{"compound": "Sc2ZrAl6", "space_group": "P6/mmm", "system": "(10-10) surface, 13.3 Å film", "method": "r2SCAN", "electronic DOS in a window of about ±0.2 eV centered on the Fermi energy [states/eV per atom]": 0.431}
{"compound": "lithium zinc silicide (Li2ZnSi)", "space_group": "F-43m", "system": "point defect Pb_{Li} (next to 4 Li and 4 Si), 1 out of 16", "method": "HSE06", "calculated widest gap in the density of states around EF [eV]": 0.281, "calculated energy gap between occupied and unoccupied states [eV]": 0.000}
{"compound": "Heusler Co2FeGa", "system": "point defect Pt_{Ga}, 1 out of 8", "method": "SevenNet-0 (machine-learned potential)", "substitution energy [eV]": 0.9}
{"compound": "intermetallic RuRh2Pd(110) slab", "space_group": "P4/mmm", "system": "7.6 Å thick layer", "method": "LDA (VWN)", "remark": "doubtful: it includes the strain energy of another functional's geometry", "surface energy σ [J/m²]": 2.9}
{"compound": "C4NO3Ti8", "space_group": "R-3m", "system": "point defect V_{O} (q = 0), supercell of 32 atoms", "method": "PBEsol+DMFT", "max. long-lived d moment (PM state) [μ_B]": 0.097, "maximum equal-time d-shell moment [μ_B]": 1.527}
{"compound": "InGa3Se4", "space_group": "Cm", "method": "SevenNet-l3i5+D3(BJ) (machine-learned potential)", "Hill shear modulus [GPa]": 12.96, "E_VRH [GPa]": 34.29, "νH": 0.323}
{"compound": "cadmium oxide (CdO)", "space_group": "R3m", "system": "point defect N_{O} (site 1 of 3), 1 out of 12", "method": "r2SCAN", "a [Å]": 3.597, "cell length c [Å]": 26.23, "mean distance between the dopant and its 4 nearest neighbours [Å]": 2.188, "volumetric strain based on volume per atom [%]": 0.194}
{"compound": "lanthanum cobalt arsenide (LaCo2As2)", "space_group": "I4/mmm", "method": "optB86b-vdW", "electronic DOS in a window of about ±0.2 eV centered on the Fermi energy [states/eV per atom]": 0.551, "spin polarisation of the electronic states near the Fermi level [%]": -1.63, "maximum local spin moment [μ_B]": 0.785}